Within r2SCAN meta-GGA, CsTiVF₆ in Imma is found to have a largest atomic moment of 2.17 μB, a magnetisation of 0.32 T and a lead of parallel spins over the best other order of 9 meV per magnetic atom.

Within r2SCAN meta-GGA, NbBeB in Pmma is found to have a magnetic moment of 0.00 μB per atom.

Within r2SCAN+U, Fe₉NbO₁₆ in P2₁ is found to have a density of 4.73 g/cm³ and an energy above competing phases of 78 meV/atom.

Within r2SCAN meta-GGA, Mg₃MoO₆ in R3 is found to have a theoretical band gap of 2.82 eV.